[r²SCAN] Cs2Au2SnS4 [Fddd], neutral Au vacancy, 36-atom cell: average outward displacement of the defect's nearest neighbors = 0.051 angstrom, largest host-atom relaxation distance = 0.157 angstrom
[r²SCAN] BaAuAgGe2 [I-4m2], neutral Au vacancy, 25-atom cell: average outward displacement of the defect's nearest neighbors = 0.107 angstrom, largest host-atom relaxation distance = 0.151 angstrom
[r²SCAN] ZrNb2N3 [R32, no. 155], neutral zirconium vacancy, 48-atom host supercell: average outward displacement of the defect's nearest neighbors = 0.045 angstrom, largest host-atom relaxation distance = 0.079 angstrom
[r²SCAN] Li5AlS4 [P21/m, no. 11], neutral sulfur vacancy (site 2 of 3), 40-atom host supercell: average outward displacement of the defect's nearest neighbors = -0.009 angstrom, largest host-atom relaxation distance = 0.467 angstrom
[r²SCAN] Sn7Ge4Si [P3m1, no. 156], neutral germanium vacancy (site 2 of 4), 36-atom host supercell: average outward displacement of the defect's nearest neighbors = -0.365 angstrom, largest host-atom relaxation distance = 0.545 angstrom
[r2SCAN+D3(BJ)] Sb3Te2S [P-3m1, no. 164], neutral antimony vacancy (site 2 of 3), 48-atom host supercell: average outward displacement of the defect's nearest neighbors = 0.032 angstrom, largest host-atom relaxation distance = 0.627 angstrom
[GGA-PBEsol] Fe15Co [Pm-3m], neutral Fe vacancy (site 3 of 4), 32-atom cell: average outward displacement of the defect's nearest neighbors = -0.064 angstrom, largest host-atom relaxation distance = 0.064 angstrom
[GGA-PBEsol] HfZrMnFe [F-43m, no. 216], neutral zirconium vacancy, 32-atom host supercell: average outward displacement of the defect's nearest neighbors = 0.034 angstrom, largest host-atom relaxation distance = 0.104 angstrom
[r²SCAN] Ti3AgS6 [P-31c, no. 163], neutral silver-on-titanium antisite (site 1 of 2), 40-atom host supercell: average outward displacement of the defect's nearest neighbors = 0.121 angstrom, largest host-atom relaxation distance = 0.128 angstrom
[r²SCAN] CdHg2ZnTe4 [P-42m, no. 111], neutral mercury-on-cadmium antisite, 32-atom host supercell: average outward displacement of the defect's nearest neighbors = 0.007 angstrom, largest host-atom relaxation distance = 0.007 angstrom
[r²SCAN] LaPt3Al2 [P6/mmm, no. 191], neutral aluminum vacancy, 36-atom host supercell: average outward displacement of the defect's nearest neighbors = -0.024 angstrom, largest host-atom relaxation distance = 0.269 angstrom
[r²SCAN] Ba2NiAuAs2 [P-6m2], neutral Ni vacancy, 24-atom cell: average outward displacement of the defect's nearest neighbors = 0.242 angstrom, largest host-atom relaxation distance = 0.242 angstrom